DFT results

r²SCAN run on Ca2GaSi in P21/m finished: NN Ga–Si separation = 2.52 Å, NN Ca–Si separation = 3.12 Å
r²SCAN run on U2Ti3Si4 in P21/c finished: closest Si–Si contact distance = 2.48 Å, NN Ti–Si separation = 2.59 Å, NN U–Si separation = 2.84 Å